First-principles data

* In-Zn-O in the amorphous phase (In:Zn at. ratio 1:5), O atom (bonded to 1 In and 3 Zn; 3.19 Å from the defect) at an O vacancy (charge 0; the missing O was bonded to 2 In and 2 Zn; nearest metals Zn at 1.7 Å, In at 1.9 Å, In at 2.3 Å, Zn at 2.3 Å and Zn at 2.9 Å): LAK on r2SCAN geometries (remark: such values missed their lab check; a learned potential made the glass; it may ionize in a larger cell) ¹⁷O QCC (C_Q) -2.11 MHz
* Ga-Zn-O in the amorphous phase (Ga:Zn at. ratio 1:2), O atom (bonded to 1 Ga and 2 Zn; to 1 Ga and 3 Zn without the defect; 3.58 Å from the defect) at an O vacancy holding one H (charge -1; as H on metal; the missing O was bonded to 3 Ga; nearest metals Ga at 1.5 Å, Ga at 1.9 Å, Ga at 2.0 Å, Zn at 2.5 Å and Zn at 3.4 Å): HSE06 on r2SCAN geometries (remark: such values missed their lab check; a learned potential made the glass; it may ionize in a larger cell; metals trap two of the electrons, and in HSE06 such forms are almost never as stable as charge +1) ¹⁷O QCC (C_Q) 4.09 MHz
* In-Zn-O in the amorphous phase (In:Zn at. ratio 2:1), O atom (bonded to 3 In and 1 Zn; 3.27 Å from the defect) at interstitial H (charge +1; as a hydroxyl; nearest metals In at 2.7 Å, In at 2.8 Å, Zn at 2.8 Å, In at 2.9 Å and In at 3.1 Å): LAK on r2SCAN geometries (remark: such values missed their lab check; a learned potential made the glass) ¹⁷O QCC (C_Q) -0.77 MHz
* amorphous mixed oxide of indium, gallium and zinc in the atomic proportions 3:1:1, O atom (bonded to 3 In at 2.05 to 2.22 Å), pristine structure from quench run 7: LAK on r2SCAN geometries (remark: such values missed their lab check; a learned potential made the glass) ¹⁷O QCC (C_Q) 5.57 MHz
* amorphous In-Ga-Zn oxide (In:Ga:Zn = 10:1:1), O atom (bonded to 3 In and 1 Zn at 1.94 to 2.38 Å), defect-free, quenched sample 5: r2SCAN with semicore states (remark: such values missed their lab check; a learned potential made the glass) ¹⁷O QCC (C_Q) -1.83 MHz
* Ga-Zn-O in the amorphous phase (Ga:Zn at. ratio 2:1), O atom (bonded to 2 Ga and 2 Zn; 2.51 Å from the defect) at an O vacancy holding two H (charge 0; as two H on metals; the missing O was bonded to 2 Ga and 2 Zn; nearest metals Ga at 2.2 Å, Ga at 2.4 Å, Zn at 2.5 Å, Zn at 2.6 Å and Ga at 3.6 Å): LAK on r2SCAN geometries (remark: such values missed their lab check; a learned potential made the glass) ¹⁷O QCC (C_Q) -3.12 MHz
* amorphous mixed oxide of indium, gallium and zinc in the atomic proportions 1:2:1, O atom (bonded to 2 Ga and 1 Zn; 3.17 Å from the defect) at an O vacancy (charge 0; the missing O was bonded to 1 In and 2 Ga; nearest metals Ga at 1.6 Å, Ga at 1.6 Å, In at 2.9 Å, Ga at 3.1 Å and Zn at 3.1 Å): LAK on r2SCAN geometries (remark: such values missed their lab check; a learned potential made the glass) ¹⁷O QCC (C_Q) -4.62 MHz
* In-Zn-O in the amorphous phase (In:Zn at. ratio 5:1), O atom (bonded to 3 In and 1 Zn; 3.68 Å from the defect) at interstitial H (charge -1; as a hydroxyl; nearest metals In at 2.6 Å, In at 2.8 Å, In at 2.8 Å, In at 2.8 Å and In at 2.8 Å): HSE06 on r2SCAN geometries (remark: such values missed their lab check; a learned potential made the glass; it may ionize in a larger cell; metals trap two of the electrons, and in HSE06 such forms are almost never as stable as charge +1; includes a lasting rearrangement of the glass) ¹⁷O QCC (C_Q) -2.59 MHz
* amorphous mixed oxide of indium, gallium and zinc in the atomic proportions 2:1:3, O atom (bonded to 2 In and 2 Zn at 1.91 to 2.19 Å), pristine structure from quench run 5: LAK on r2SCAN geometries (remark: such values missed their lab check; a learned potential made the glass) ¹⁷O QCC (C_Q) -2.77 MHz
* amorphous mixed oxide of indium, gallium and zinc in the atomic proportions 4:1:1, O atom (bonded to 3 In; to 4 In without the defect; 3.67 Å from the defect) at interstitial H (charge -1; as a hydroxyl; nearest metals Ga at 2.4 Å, In at 2.7 Å, In at 2.7 Å, In at 2.9 Å and In at 3.1 Å): LAK on r2SCAN geometries (remark: such values missed their lab check; a learned potential made the glass; metals trap two of the electrons, and in HSE06 such forms are almost never as stable as charge +1; includes a lasting rearrangement of the glass) ¹⁷O QCC (C_Q) 3.33 MHz
* In-Ga-O in the amorphous phase (In:Ga at. ratio 1:2), O atom (bonded to 2 In and 1 Ga; 2.89 Å from the defect) at an O vacancy holding one H (charge +1; as H on metal; the missing O was bonded to 1 In and 2 Ga; nearest metals Ga at 1.9 Å, In at 2.2 Å, Ga at 2.3 Å, Ga at 3.1 Å and Ga at 3.7 Å): LAK on r2SCAN geometries (remark: such values missed their lab check; a learned potential made the glass) ¹⁷O QCC (C_Q) 5.80 MHz
* amorphous In-Ga-Zn oxide (In:Ga:Zn = 5:1:6), O atom (bonded to 1 In, 1 Ga and 2 Zn; 2.90 Å from the defect) at interstitial H (charge -1; as a hydroxyl; nearest metals Zn at 2.4 Å, Zn at 2.4 Å, Zn at 2.4 Å, Ga at 2.6 Å and In at 2.7 Å): r²SCAN (remark: such values missed their lab check; a learned potential made the glass; it may ionize in a larger cell; metals trap two of the electrons, and in HSE06 such forms are almost never as stable as charge +1; includes a lasting rearrangement of the glass) ¹⁷O QCC (C_Q) 2.64 MHz, asymmetry η_Q of the quadrupole coupling tensor 0.40
* amorphous mixed oxide of indium, gallium and zinc in the atomic proportions 1:4:1, O atom (bonded to 3 Ga; 2.92 Å from the defect) at an O vacancy holding two H (charge 0; as two H on metals; the missing O was bonded to 1 In, 1 Ga and 1 Zn; nearest metals Ga at 1.7 Å, Zn at 2.1 Å, In at 2.3 Å, Ga at 3.3 Å and Ga at 3.7 Å): LAK on r2SCAN geometries (remark: such values missed their lab check; a learned potential made the glass) ¹⁷O QCC (C_Q) 5.45 MHz
* amorphous In2O3, O atom (of a hydroxyl; neighbours In at 2.15 Å (which has 6 O), In at 2.20 Å (6 O), In at 2.29 Å (6 O); H at 0.978 Å; 0.98 Å from the defect) at interstitial H (charge -1; as a hydroxyl; nearest metals In at 2.6 Å, In at 2.7 Å, In at 2.7 Å, In at 2.7 Å and In at 2.9 Å): r²SCAN (remark: such values missed their lab check; a learned potential made the glass; it may ionize in a larger cell; metals trap two of the electrons, and in HSE06 such forms are almost never as stable as charge +1) ¹⁷O QCC (C_Q) -6.32 MHz, asymmetry η_Q of the quadrupole coupling tensor 0.17
* In-Ga-O in the amorphous phase (In:Ga at. ratio 1:5), O atom (bonded to 1 In and 2 Ga at 1.86 to 2.20 Å) (the lower in coupling of 2 such), pristine structure from quench run 8: LAK on r2SCAN geometries (remark: such values missed their lab check; a learned potential made the glass) ¹⁷O QCC (C_Q) 3.20 MHz
* amorphous In-Zn oxide (In:Zn = 1:2), O atom (bonded to 2 In and 2 Zn; 3.12 Å from the defect) at interstitial H (charge +1; as a hydroxyl; nearest metals Zn at 2.4 Å, Zn at 2.5 Å, Zn at 2.5 Å, In at 2.6 Å and Zn at 2.6 Å): LAK on r2SCAN geometries (remark: such values missed their lab check; a learned potential made the glass) ¹⁷O QCC (C_Q) 1.60 MHz
* Ga-Zn-O in the amorphous phase (Ga:Zn at. ratio 1:1), O atom (bonded to 2 Ga and 2 Zn; to 1 Ga and 2 Zn without the defect; 1.67 Å from the defect) at an O vacancy holding one H (charge +1; as H on metal; the missing O was bonded to 2 Ga and 1 Zn; nearest metals Ga at 1.6 Å, Ga at 2.0 Å, Zn at 2.5 Å, Zn at 3.1 Å and Zn at 3.3 Å): r²SCAN (remark: such values missed their lab check; a learned potential made the glass) ¹⁷O QCC (C_Q) 1.88 MHz, asymmetry η_Q of the quadrupole coupling tensor 0.11
* amorphous mixed oxide of indium, gallium and zinc in the atomic proportions 3:2:1, O atom (bonded to 1 In and 2 Ga; 3.01 Å from the defect) at an O vacancy (charge 0; the missing O was bonded to 1 In, 2 Ga and 1 Zn; nearest metals In at 1.6 Å, Ga at 1.6 Å, Ga at 2.7 Å, Zn at 3.1 Å and Ga at 3.2 Å): r²SCAN (remark: such values missed their lab check; a learned potential made the glass; the structure isn't a minimum in HSE06) ¹⁷O QCC (C_Q) -3.53 MHz, asymmetry η_Q of the quadrupole coupling tensor 0.84
* Ga-Zn-O in the amorphous phase (Ga:Zn at. ratio 1:5), O atom (bonded to 1 Ga and 2 Zn; 1.73 Å from the defect) at interstitial H (charge -1; as a hydroxyl; nearest metals Zn at 2.3 Å, Zn at 2.3 Å, Ga at 2.4 Å, Zn at 2.4 Å and Zn at 2.6 Å): r²SCAN (remark: such values missed their lab check; a learned potential made the glass; it may ionize in a larger cell; metals trap two of the electrons, and in HSE06 such forms are almost never as stable as charge +1) ¹⁷O QCC (C_Q) 4.15 MHz, asymmetry η_Q of the quadrupole coupling tensor 0.38
* amorphous In-Ga-Zn oxide (In:Ga:Zn = 2:1:1), O atom (bonded to 4 In; to 3 In and 1 Ga without the defect; 2.25 Å from the defect) at an O vacancy (charge +2; the missing O was bonded to 2 In and 1 Ga; nearest metals In at 2.0 Å, In at 2.3 Å, Ga at 2.5 Å, In at 3.1 Å and In at 3.4 Å): r²SCAN (remark: such values missed their lab check; a learned potential made the glass; includes a lasting rearrangement of the glass) ¹⁷O QCC (C_Q) -1.11 MHz, asymmetry η_Q of the quadrupole coupling tensor 0.85
* In-Ga-O in the amorphous phase (In:Ga at. ratio 2:1), O atom (bonded to 2 In and 2 Ga at 1.89 to 2.37 Å), pristine structure from quench run 8: LAK on r2SCAN geometries (remark: such values missed their lab check; a learned potential made the glass; the sign means little, as η is near 1) ¹⁷O QCC (C_Q) -2.50 MHz
* amorphous mixed oxide of indium, gallium and zinc in the atomic proportions 1:3:6, O atom (bonded to 1 In and 3 Zn; 2.70 Å from the defect) at an O vacancy holding one H (charge -1; as H on metal; the missing O was bonded to 3 In and 1 Zn; nearest metals In at 2.1 Å, Zn at 2.3 Å, In at 2.4 Å, In at 2.4 Å and In at 3.1 Å): r²SCAN (remark: such values missed their lab check; a learned potential made the glass; it may ionize in a larger cell; metals trap two of the electrons, and in HSE06 such forms are almost never as stable as charge +1) ¹⁷O QCC (C_Q) -2.50 MHz, asymmetry η_Q of the quadrupole coupling tensor 0.61
* amorphous mixed oxide of indium, gallium and zinc in the atomic proportions 2:3:1, O atom (bonded to 3 Ga; 2.85 Å from the defect) at an O vacancy (charge +2; the missing O was bonded to 2 In and 2 Ga; nearest metals Ga at 2.1 Å, In at 2.3 Å, Ga at 2.4 Å, In at 2.7 Å and Ga at 3.3 Å): LAK on r2SCAN geometries (remark: such values missed their lab check; a learned potential made the glass) ¹⁷O QCC (C_Q) 5.74 MHz
* In-Zn-O in the amorphous phase (In:Zn at. ratio 1:1), O atom (bonded to 2 In and 2 Zn; 3.89 Å from the defect) at interstitial H (charge -1; as a hydroxyl; nearest metals In at 2.5 Å, In at 2.7 Å, In at 2.8 Å, In at 2.8 Å and In at 3.1 Å): LAK on r2SCAN geometries (remark: such values missed their lab check; a learned potential made the glass; it may ionize in a larger cell; metals trap two of the electrons, and in HSE06 such forms are almost never as stable as charge +1) ¹⁷O QCC (C_Q) -1.83 MHz
* amorphous mixed oxide of indium, gallium and zinc in the atomic proportions 3:1:2, O atom (neighbours Ga at 1.85 Å (which has 4 O), Zn at 1.92 Å (3 O), In at 2.05 Å (5 O), Zn at 2.49 Å (6 O); 2.87 Å from the defect) at an O vacancy holding one H (charge +1; as H on metal; the missing O was bonded to 1 In and 2 Zn; nearest metals Zn at 1.9 Å, Zn at 2.0 Å, In at 2.1 Å, In at 3.3 Å and Ga at 3.4 Å): LAK on r2SCAN geometries (remark: such values missed their lab check; a learned potential made the glass) ¹⁷O QCC (C_Q) 3.90 MHz, asymmetry η_Q of the quadrupole coupling tensor 0.69
* amorphous mixed oxide of indium, gallium and zinc in the atomic proportions 1:3:2, O atom (bonded to 2 In and 1 Ga; 2.88 Å from the defect) at an O vacancy holding one H (charge -1; as H on metal; the missing O was bonded to 2 In, 1 Ga and 1 Zn; nearest metals Ga at 2.1 Å, In at 2.2 Å, Zn at 2.2 Å, In at 2.4 Å and Zn at 3.2 Å): LAK on r2SCAN geometries (remark: such values missed their lab check; a learned potential made the glass; it may ionize in a larger cell; metals trap two of the electrons, and in HSE06 such forms are almost never as stable as charge +1) ¹⁷O QCC (C_Q) 4.91 MHz
* amorphous Ga2O3, O atom (bonded to 3 Ga; 3.70 Å from the defect) at interstitial H (charge -1; as a hydroxyl; nearest metals Ga at 2.4 Å, Ga at 2.4 Å, Ga at 2.9 Å, Ga at 3.3 Å and Ga at 3.4 Å): r²SCAN (remark: such values missed their lab check; a learned potential made the glass; metals trap two of the electrons; includes a lasting rearrangement of the glass) ¹⁷O QCC (C_Q) 5.96 MHz, asymmetry η_Q of the quadrupole coupling tensor 0.50
* amorphous Ga-Zn oxide (Ga:Zn = 5:1), O atom (bonded to 3 Ga at 1.84 to 1.95 Å), defect-free, quenched sample 6: r2SCAN with semicore states (remark: such values missed their lab check; a learned potential made the glass) ¹⁷O QCC (C_Q) 5.59 MHz
* amorphous In-Ga-Zn oxide (In:Ga:Zn = 2:1:2), O atom (bonded to 1 In, 1 Ga and 1 Zn; 3.05 Å from the defect) at interstitial H (charge -1; as a hydroxyl; nearest metals Zn at 2.4 Å, In at 2.5 Å, Zn at 2.6 Å, Zn at 3.0 Å and In at 3.0 Å): LAK on r2SCAN geometries (remark: such values missed their lab check; a learned potential made the glass; it may ionize in a larger cell; metals trap two of the electrons, and in HSE06 such forms are almost never as stable as charge +1; includes a lasting rearrangement of the glass) ¹⁷O QCC (C_Q) 4.84 MHz
* amorphous mixed oxide of indium, gallium and zinc in the atomic proportions 1:1:4, O atom (bonded to 1 Ga and 3 Zn; 3.64 Å from the defect) at interstitial H (charge -1; as a hydroxyl; nearest metals Zn at 2.5 Å, Zn at 2.5 Å, Zn at 2.5 Å, Zn at 2.8 Å and Ga at 3.2 Å): HSE06 on r2SCAN geometries (remark: such values missed their lab check; a learned potential made the glass; it may ionize in a larger cell; metals trap two of the electrons, and in HSE06 such forms are almost never as stable as charge +1) ¹⁷O QCC (C_Q) 1.97 MHz
* In-Ga-O in the amorphous phase (In:Ga at. ratio 3:1), O atom (bonded to 4 In; 3.86 Å from the defect) at an O vacancy (charge 0; the missing O was bonded to 4 In; nearest metals In at 1.7 Å, In at 2.3 Å, In at 2.6 Å, In at 2.7 Å and Ga at 2.9 Å): r²SCAN (remark: such values missed their lab check; a learned potential made the glass; it may ionize in a larger cell) ¹⁷O QCC (C_Q) 3.00 MHz, asymmetry η_Q of the quadrupole coupling tensor 0.84
* In-Zn-O in the amorphous phase (In:Zn at. ratio 1:3), O atom (bonded to 2 In and 2 Zn; 2.65 Å from the defect) at an O vacancy with one H 2.1 Å away (charge -1; as H on metal; the missing O was bonded to 2 In and 2 Zn; the metals nearest to the vacant site are Zn at 1.7 Å, In at 2.0 Å, Zn at 2.3 Å, In at 2.6 Å and Zn at 2.6 Å): r²SCAN (remark: such values missed their lab check; a learned potential made the glass; it may ionize in a larger cell; metals trap two of the electrons, and in HSE06 such forms are almost never as stable as charge +1) ¹⁷O QCC (C_Q) -2.81 MHz, asymmetry η_Q of the quadrupole coupling tensor 0.83